Calculated properties

We ran r²SCAN+rVV10 on LiSb3O4Cl2 (space group Amm2) and found that its ρ_calc is 5.20 g cm⁻³, its ΔE vs. competing phases is 12 meV per atom and its atomization energy per atom is 3.95 eV/atom.
We ran r²SCAN+rVV10 on Ga3Sb2As (space group Cmc21) and found that its ρ_calc is 5.55 g cm⁻³, its ΔE vs. competing phases is 23 meV per atom and its atomization energy per atom is 3.22 eV/atom.
We ran r²SCAN+rVV10 on cotunnite-type SrCl2 and found that its ρ_calc is 3.47 g cm⁻³, its ΔE vs. competing phases is -278 meV per atom and its atomization energy per atom is 4.45 eV/atom. Experimentally, SrCl2 (Fm-3m) has a cohesive energy of 295.2 kcal/mol. Experimentally, SrCl2 (fluorite, Fm-3m) has a density of 3.052 g/cm³ (300 K, X-ray density).
When NaTaSi2O7·3H2O (space group P1) (no spin) is calculated with r2SCAN meta-GGA, the ρ_calc is 3.67 g cm⁻³ and the atomization energy per atom is 5.11 eV/atom.
When Mo12Zr2P7 (space group P-6) is calculated with DFT (PBEsol), the ρ_calc is 8.22 g cm⁻³ and the electronic DOS g(E_F) is 0.73 per eV per atom.
When CuYSi (space group I41md) is calculated with r2SCAN meta-GGA, the ρ_calc is 5.33 g cm⁻³, the ΔE vs. competing phases is 32 meV per atom, the atomization energy per atom is 4.93 eV/atom and the electronic DOS g(E_F) is 0.58 per eV per atom.
We ran r2SCAN meta-GGA on TiCaF6 (space group R-3) and found that its ρ_calc is 2.57 g cm⁻³ and its atomization energy per atom is 5.42 eV/atom.
We ran r2SCAN meta-GGA on Pd3InPbSe2 (space group R-3m) and found that its ρ_calc is 9.09 g cm⁻³, its ΔE vs. competing phases is 78 meV per atom, its atomization energy per atom is 3.69 eV/atom and its electronic DOS g(E_F) is 0.71 per eV per atom.
When hexagonal Laves phase Os2Sc is calculated with r2SCAN meta-GGA, the ρ_calc is 14.26 g cm⁻³, the ΔE vs. competing phases is -181 meV per atom, the atomization energy per atom is 7.18 eV/atom and the electronic DOS g(E_F) is 0.88 per eV per atom.
We ran r²SCAN+rVV10 on NaSb7Te2 (space group R-3m) and found that its ρ_calc is 6.28 g cm⁻³, its ΔE vs. competing phases is 88 meV per atom, its atomization energy per atom is 2.70 eV/atom and its electronic DOS g(E_F) is 0.17 per eV per atom.
When ULuC2 (space group R-3m) is calculated with DFT (PBEsol), the ρ_calc is 12.35 g cm⁻³ and the electronic DOS g(E_F) is 0.67 per eV per atom.
When Ga2Li3 (space group R-3m) is calculated with r2SCAN meta-GGA, the ρ_calc is 3.57 g cm⁻³, the ΔE vs. competing phases is -3 meV per atom, the atomization energy per atom is 2.44 eV/atom and the electronic DOS g(E_F) is 0.18 per eV per atom.
When CeS2 (space group Fm-3m) is calculated with r2SCAN meta-GGA, the ρ_calc is 4.81 g cm⁻³, the ΔE vs. competing phases is 40 meV per atom and the atomization energy per atom is 5.32 eV/atom. Experimentally, CeS2 (cubic) has a density of 5.07 g/cm³. Experimentally, CeS2 (phase not stated) has a cohesive energy of 385.25 kcal/mol, or 5.5687 eV per atom.
When AlCuLi (space group Pnma) is calculated with DFT-LDA, the ρ_calc is 4.27 g cm⁻³ and the electronic DOS g(E_F) is 0.25 per eV per atom.
We ran r2SCAN meta-GGA on VNa3Se4 (space group I-43m) and found that its ρ_calc is 3.66 g cm⁻³ and its atomization energy per atom is 3.33 eV/atom.
When SnCs2SbAs (space group C2/m) is calculated with r2SCAN meta-GGA, the ρ_calc is 4.37 g cm⁻³, the ΔE vs. competing phases is 1 meV per atom and the atomization energy per atom is 2.56 eV/atom.